## Hf₆NiTe₂ in P31m, No. 157, neutral hafnium vacancy (VHf) (11-fold site), 27-atom cell, from the pure elements
r2SCAN results
formation enthalpy: 1.35 eV